Computed values

## amorphous gallium zinc oxide with an atomic Ga:Zn ratio of 1:2, Zn atom (bonded to 4 O; 3.82 Å from the defect) at interstitial H (charge +1; as a hydroxyl; nearest metals Zn at 2.3 Å, Zn at 2.4 Å, Ga at 2.5 Å, Zn at 2.5 Å and Zn at 2.5 Å)
DFT (r2SCAN) results
remark: not checked against measurements; a learned potential made the glass; without the cell's charged background, about 0.2 eV higher per unit of positive charge; with the core hole its sign may differ
Zn 1s XPS binding energy shift (initial-state approximation) referenced to the mean of all Zn sites in the defect-free film: 0.34 eV
initial-state Zn 1s core-level shift (CLS) from the same atom's binding energy in the pristine structure: 0.06 eV

## amorphous oxide with a metal composition of In:Ga:Zn = 1:1:2, Zn atom (bonded to 4 O; 3.44 Å from the defect) at an O vacancy holding one H (charge -1; as H on metal; the missing O was bonded to 1 In, 1 Ga and 2 Zn; nearest metals In at 2.0 Å, Zn at 2.0 Å, Zn at 2.1 Å, Ga at 2.2 Å and Zn at 3.4 Å)
DFT (r2SCAN) results
remark: not checked against measurements; a learned potential made the glass; metals trap two of the electrons, and in HSE06 such forms are almost never as stable as charge +1; without the cell's charged background, about 0.2 eV higher per unit of positive charge; with the core hole its sign may differ
Zn 1s XPS binding energy shift (initial-state approximation) referenced to the mean of all Zn sites in the defect-free film: 0.16 eV
initial-state Zn 1s core-level shift (CLS) from the same atom's binding energy in the pristine structure: 0.02 eV

## amorphous oxide with a metal composition of In:Ga:Zn = 2:1:3, Zn atom (bonded to 4 O; 2.48 Å from the defect) at interstitial H (charge -1; as H on metal; nearest metals In at 1.8 Å, Zn at 2.4 Å, Zn at 2.5 Å, In at 2.8 Å and Zn at 3.0 Å)
DFT (r2SCAN) results
remark: not checked against measurements; a learned potential made the glass; usually not the lowest form at this charge; without the cell's charged background, about 0.2 eV higher per unit of positive charge; with the core hole its sign may differ
Zn 1s XPS binding energy shift (initial-state approximation) referenced to the mean of all Zn sites in the defect-free film: 0.08 eV
initial-state Zn 1s core-level shift (CLS) from the same atom's binding energy in the pristine structure: -0.06 eV

## amorphous Ga-Zn oxide (Ga:Zn = 1:5), Zn atom (bonded to 4 O; 2.69 Å from the defect) at interstitial H (charge -1; as a hydroxyl; nearest metals Ga at 2.3 Å, Zn at 2.6 Å, Zn at 2.7 Å, Ga at 2.7 Å and Ga at 3.4 Å)
DFT (r2SCAN) results
remark: not checked against measurements; a learned potential made the glass; metals trap two of the electrons, and in HSE06 such forms are almost never as stable as charge +1; without the cell's charged background, about 0.2 eV higher per unit of positive charge; with the core hole its sign may differ
Zn 1s XPS binding energy shift (initial-state approximation) referenced to the mean of all Zn sites in the defect-free film: -0.29 eV
initial-state Zn 1s core-level shift (CLS) from the same atom's binding energy in the pristine structure: 0.08 eV

## amorphous oxide with a metal composition of In:Ga:Zn = 1:3:2, Zn atom (bonded to 4 O; 3.73 Å from the defect) at interstitial H (charge +1; as a hydroxyl; nearest metals Ga at 2.4 Å, Ga at 2.5 Å, Ga at 2.5 Å, Zn at 2.6 Å and In at 3.1 Å)
DFT (r2SCAN) results
remark: not checked against measurements; a learned potential made the glass; without the cell's charged background, about 0.2 eV higher per unit of positive charge; with the core hole its sign may differ
Zn 1s XPS binding energy shift (initial-state approximation) referenced to the mean of all Zn sites in the defect-free film: -0.23 eV
initial-state Zn 1s core-level shift (CLS) from the same atom's binding energy in the pristine structure: 0.14 eV

## amorphous gallium zinc oxide with an atomic Ga:Zn ratio of 1:1, Zn atom (bonded to 4 O; 3.80 Å from the defect) at an O vacancy (charge 0; the missing O was bonded to 2 Ga and 1 Zn; nearest metals Ga at 1.5 Å, Ga at 1.7 Å, Ga at 3.5 Å, Ga at 3.6 Å and Zn at 3.6 Å)
DFT (r2SCAN) results
remark: not checked against measurements; a learned potential made the glass; includes a lasting rearrangement of the glass; with the core hole its sign may differ
Zn 1s XPS binding energy shift (initial-state approximation) referenced to the mean of all Zn sites in the defect-free film: 0.30 eV
initial-state Zn 1s core-level shift (CLS) from the same atom's binding energy in the pristine structure: 0.09 eV

## amorphous oxide with a metal composition of In:Ga:Zn = 1:3:6, Zn atom (bonded to 4 O; 3.87 Å from the defect) at interstitial H (charge -1; as a hydroxyl; nearest metals Ga at 2.5 Å, Zn at 2.5 Å, In at 3.0 Å, In at 3.0 Å and Ga at 3.0 Å)
DFT (r2SCAN) results
remark: not checked against measurements; a learned potential made the glass; it may ionize in a larger cell; metals trap two of the electrons, and in HSE06 such forms are almost never as stable as charge +1; without the cell's charged background, about 0.2 eV higher per unit of positive charge; with the core hole its sign may differ
Zn 1s XPS binding energy shift (initial-state approximation) referenced to the mean of all Zn sites in the defect-free film: 0.08 eV
initial-state Zn 1s core-level shift (CLS) from the same atom's binding energy in the pristine structure: 0.00 eV

## amorphous gallium zinc oxide with an atomic Ga:Zn ratio of 2:1, Zn atom (bonded to 4 O; to 3 O without the defect; 3.70 Å from the defect) at an O vacancy holding one H (charge -1; as H on metal; the missing O was bonded to 2 Ga and 1 Zn; nearest metals Ga at 1.8 Å, Ga at 1.9 Å, Ga at 3.1 Å, Ga at 3.1 Å and Zn at 3.3 Å)
DFT (r2SCAN) results
remark: not checked against measurements; a learned potential made the glass; metals trap two of the electrons; without the cell's charged background, about 0.2 eV higher per unit of positive charge; with the core hole its sign may differ
Zn 1s XPS binding energy shift (initial-state approximation) referenced to the mean of all Zn sites in the defect-free film: -0.21 eV
initial-state Zn 1s core-level shift (CLS) from the same atom's binding energy in the pristine structure: -0.55 eV

## amorphous indium zinc oxide with an atomic In:Zn ratio of 1:5, Zn atom (bonded to 3 O; to 4 O without the defect; 1.80 Å from the defect) at an O vacancy (charge 0; the missing O was bonded to 4 Zn; nearest metals Zn at 1.7 Å, Zn at 1.8 Å, Zn at 1.9 Å, Zn at 2.1 Å and Zn at 3.2 Å)
DFT (r2SCAN) results
remark: not checked against measurements; a learned potential made the glass; it may ionize in a larger cell; with the core hole its sign may differ
Zn 1s XPS binding energy shift (initial-state approximation) referenced to the mean of all Zn sites in the defect-free film: 0.56 eV
initial-state Zn 1s core-level shift (CLS) from the same atom's binding energy in the pristine structure: 0.74 eV

## glassy InGaZnO4, Zn atom (with a share of the trapped electrons; neighbours O at 1.98 and 2.19 Å; H at 1.70 Å; nearest metal Ga at 2.51 Å; 1.42 Å from the defect) at an O vacancy with one H 2.1 Å away (charge -1; as H on metal; the missing O was bonded to 1 Ga and 2 Zn; the metals nearest to the vacant site are Zn at 1.4 Å, Ga at 1.6 Å, Zn at 2.8 Å, Zn at 3.4 Å and Zn at 3.6 Å)
DFT (r2SCAN) results
remark: not checked against measurements; a learned potential made the glass; metals trap two of the electrons, and in HSE06 such forms are almost never as stable as charge +1; without the cell's charged background, about 0.2 eV higher per unit of positive charge; with the core hole its sign may differ
Zn 1s XPS binding energy shift (initial-state approximation) referenced to the mean of all Zn sites in the defect-free film: 0.67 eV
initial-state Zn 1s core-level shift (CLS) from the same atom's binding energy in the pristine structure: 0.56 eV

## amorphous In-Zn oxide (In:Zn = 1:3), Zn atom (bonded to 4 O; 3.95 Å from the defect) at an O vacancy (charge +2; the missing O was bonded to 1 In and 3 Zn; nearest metals Zn at 2.2 Å, Zn at 2.2 Å, In at 2.6 Å, Zn at 2.6 Å and Zn at 3.5 Å)
DFT (r2SCAN) results
remark: not checked against measurements; a learned potential made the glass; without the cell's charged background, about 0.2 eV higher per unit of positive charge; with the core hole its sign may differ
Zn 1s XPS binding energy shift (initial-state approximation) referenced to the mean of all Zn sites in the defect-free film: 0.08 eV
initial-state Zn 1s core-level shift (CLS) from the same atom's binding energy in the pristine structure: 0.04 eV

## amorphous oxide with a metal composition of In:Ga:Zn = 5:1:6, Zn atom (bonded to 4 O; 3.15 Å from the defect) at an O vacancy with one H 2.0 Å away (charge -1; as H on metal; the missing O was bonded to 1 In, 1 Ga and 1 Zn; the metals nearest to the vacant site are Zn at 1.6 Å, Ga at 1.7 Å, In at 2.3 Å, Zn at 3.4 Å and In at 3.4 Å)
DFT (r2SCAN) results
remark: not checked against measurements; a learned potential made the glass; it may ionize in a larger cell; metals trap two of the electrons, and in HSE06 such forms are almost never as stable as charge +1; without the cell's charged background, about 0.2 eV higher per unit of positive charge; with the core hole its sign may differ
Zn 1s XPS binding energy shift (initial-state approximation) referenced to the mean of all Zn sites in the defect-free film: 0.01 eV
initial-state Zn 1s core-level shift (CLS) from the same atom's binding energy in the pristine structure: -0.11 eV